First-principles data

GGA-PBEsol gives a neutral Te_Se center in a sheet of Sb2SeTe2 (35-atom cell, from the pure elements) an E_form of 0.20 eV.
GGA-PBE predicts that a neutral v_O center (site 5 of 10) in In4AsPO10 [P1] (32-atom cell, from the pure elements) has an E_form of 2.32 eV.
PET-MAD-S 1.6 (machine-learned potential) gives a neutral v_Sb center (site 1 of 3) in BiSb7 [R3m] (32-atom cell, Sb-rich) an E_form of 1.52 eV.
PET-OMat-S (machine-learned potential) gives a neutral v_Ni center in delta-Al3Ni2 [P-3m1] (30-atom cell, Ni-rich) an E_form of 1.96 eV.
GGA-PBE gives a neutral Si_Pd center in PtPdSi2 [Pmc2_1] (under -2% of biaxial strain in the (001) plane (on the ordered crystal's own axes), 32-atom cell, from the pure elements) an E_form of 2.95 eV.
r²SCAN predicts that a neutral H_i center in ZrOSe [P4/nmm] (24-atom cell, from the pure elements) has an E_form of 2.22 eV.
PET-OMat-S (machine-learned potential) predicts that a neutral Sr_i center in LiSrN [P4_2/mmc] (24-atom cell, from the pure elements) has an E_form of 2.90 eV.
LDA predicts that a neutral v_In center (site 2 of 2) in InS [R3m] (28-atom cell, S-rich) (remark: doubtful: it includes the strain energy of another functional's geometry) has an E_form of 1.75 eV.
MACE-MPA-0+D3(BJ) (machine-learned potential) gives a neutral v_Y center in YNbO4 [P2/c] (24-atom cell, from the pure elements) an E_form of 13.25 eV.
MS2 predicts that a neutral P_Ga center (next to 4 As) in Ga4PAs3 [Amm2] (under -1.5% of biaxial strain in the (001) plane, 48-atom cell, from the pure elements) (remark: doubtful: it includes the strain energy of another functional's geometry) has an E_form of 2.88 eV.
GGA-PBE gives a neutral v_N center (next to 1 Hf and 5 Zr) in HfZr2N3 [I4/mmm] (30-atom cell, from the pure elements) (remark: doubtful: it includes the strain energy of another functional's geometry) an E_form of 3.12 eV.
WC gives a neutral O vacancy (next to 2 Ga) in SrLaGaO4 [I4mm] (35-atom cell, from the pure elements) (remark: doubtful: it includes the strain energy of another functional's geometry) an E_form of 5.11 eV.